Simulation summary

In4GaSn [P4/mmm]
functional: r2SCAN
perceptual lightness L*: 95
CIELAB a*: -1
CIELAB yellow-blue coordinate b*: -2
chroma C*: 2

Ba3IrCl2 [C2/m]
functional: r²SCAN+rVV10
perceptual lightness L*: 61
CIELAB a*: 2
CIELAB yellow-blue coordinate b*: -8
chroma C*: 8

RuPt2 [Immm]
functional: r2SCAN
perceptual lightness L*: 89
CIELAB a*: 0.00
CIELAB yellow-blue coordinate b*: 0.00
chroma C*: 1

ScMoFe4 [F-43m]
functional: r2SCAN
perceptual lightness L*: 82
CIELAB a*: 4
CIELAB yellow-blue coordinate b*: 1
chroma C*: 4

CaPd6Sb4 [P-6m2]
functional: r2SCAN
perceptual lightness L*: 76
CIELAB a*: 2
CIELAB yellow-blue coordinate b*: 14
chroma C*: 14

La4RuRh [C2/c]
functional: r2SCAN
perceptual lightness L*: 75
CIELAB a*: 1
CIELAB yellow-blue coordinate b*: 1
chroma C*: 1

CaAu2Zn2Ga2 [R-3m]
functional: r2SCAN
perceptual lightness L*: 81
CIELAB a*: 3
CIELAB yellow-blue coordinate b*: 4
chroma C*: 5

ZnGa3Al3 [P63/m]
functional: r2SCAN
perceptual lightness L*: 99
CIELAB a*: 0.00
CIELAB yellow-blue coordinate b*: 0.00
chroma C*: 0.00

Sc3Ir2Sn3 [P-62m]
functional: r2SCAN
perceptual lightness L*: 76
CIELAB a*: 3
CIELAB yellow-blue coordinate b*: 1
chroma C*: 3

Mg2ZnGa9 [P4/mmm]
functional: r2SCAN
perceptual lightness L*: 96
CIELAB a*: 1
CIELAB yellow-blue coordinate b*: 0.00
chroma C*: 1

La6Ag5Au [Cmmm]
functional: r2SCAN
perceptual lightness L*: 79
CIELAB a*: -9
CIELAB yellow-blue coordinate b*: 8
chroma C*: 12

K3Os2P3 [P21/m]
functional: r2SCAN
perceptual lightness L*: 58
CIELAB a*: 2
CIELAB yellow-blue coordinate b*: -2
chroma C*: 2

Zr6CoRh2 [Amm2]
functional: r2SCAN
perceptual lightness L*: 79
CIELAB a*: 1
CIELAB yellow-blue coordinate b*: 1
chroma C*: 2

Ti3Mn2Cu [P4/mmm]
functional: r2SCAN
perceptual lightness L*: 72
CIELAB a*: 4
CIELAB yellow-blue coordinate b*: 1
chroma C*: 5

Mg2Pd2In [P4/mbm]
functional: r2SCAN
perceptual lightness L*: 87
CIELAB a*: 2
CIELAB yellow-blue coordinate b*: 7
chroma C*: 7

Ni3Zn2 [R-3m]
functional: r2SCAN
perceptual lightness L*: 79
CIELAB a*: -1
CIELAB yellow-blue coordinate b*: 10
chroma C*: 10

Ca5Cu2Sn5 [Immm]
functional: r2SCAN
perceptual lightness L*: 74
CIELAB a*: 0.00
CIELAB yellow-blue coordinate b*: -5
chroma C*: 5

Ca5Al [Cmmm]
functional: r2SCAN
perceptual lightness L*: 85
CIELAB a*: -4
CIELAB yellow-blue coordinate b*: 11
chroma C*: 12

Ca2PtAu [Amm2]
functional: r2SCAN
perceptual lightness L*: 76
CIELAB a*: -3
CIELAB yellow-blue coordinate b*: 4
chroma C*: 5

TiV2Al4 [I4/mmm]
functional: r2SCAN
perceptual lightness L*: 76
CIELAB a*: 1
CIELAB yellow-blue coordinate b*: 8
chroma C*: 8

MgNbNiIr [F-43m]
functional: r2SCAN
perceptual lightness L*: 76
CIELAB a*: 2
CIELAB yellow-blue coordinate b*: -2
chroma C*: 3

TiRhAuZn [P4mm]
functional: r2SCAN
perceptual lightness L*: 76
CIELAB a*: 4
CIELAB yellow-blue coordinate b*: 2
chroma C*: 4

Mg3Hf2TaN6 [C2/m]
functional: r2SCAN
perceptual lightness L*: 47
CIELAB a*: -2
CIELAB yellow-blue coordinate b*: -13
chroma C*: 14

ScWFe4 [F-43m]
functional: r2SCAN
perceptual lightness L*: 83
CIELAB a*: 0.00
CIELAB yellow-blue coordinate b*: 4
chroma C*: 4

ScMoGa [Imma]
functional: r2SCAN
perceptual lightness L*: 79
CIELAB a*: -2
CIELAB yellow-blue coordinate b*: 2
chroma C*: 3

NbPd8Zn2 [C2/m]
functional: r2SCAN
perceptual lightness L*: 84
CIELAB a*: -2
CIELAB yellow-blue coordinate b*: 1
chroma C*: 2

Ag2Au9Zn [P4/mmm]
functional: r2SCAN
perceptual lightness L*: 89
CIELAB a*: 6
CIELAB yellow-blue coordinate b*: 30
chroma C*: 30

Zr4GaAl [P4/mcc]
functional: r2SCAN
perceptual lightness L*: 76
CIELAB a*: -2
CIELAB yellow-blue coordinate b*: 0.00
chroma C*: 2

Ru2ZrGa [P4/mmm]
functional: r2SCAN
perceptual lightness L*: 73
CIELAB a*: -3
CIELAB yellow-blue coordinate b*: -3
chroma C*: 4

Ba2ZnIn3 [Cm]
functional: r2SCAN
perceptual lightness L*: 79
CIELAB a*: 0.00
CIELAB yellow-blue coordinate b*: -2
chroma C*: 2

Ag5F2 [C2/m]
functional: r2SCAN
perceptual lightness L*: 70
CIELAB a*: 3
CIELAB yellow-blue coordinate b*: 9
chroma C*: 10

LaYGa2 [Amm2]
functional: r2SCAN
perceptual lightness L*: 76
CIELAB a*: 0.00
CIELAB yellow-blue coordinate b*: 1
chroma C*: 1